Crystal; Space group; Method; Formation energy [eV per atom]; experimental value
Fe3(PO4)2(OH)3; Pbcn; r2SCAN+U; -1.87; -
V3Ge; P4/mmm; DFT (r2SCAN); -0.30; V3Ge (cubic, Pm-3n): formation enthalpy -141.2 kJ/mol (298 K)
Ca5MgCl12; C2/m; r2SCAN+rVV10; -2.68; -
vacancy-ordered double perovskite rubidium hexachlorozirconate; -; r2SCAN+rVV10; -2.35; -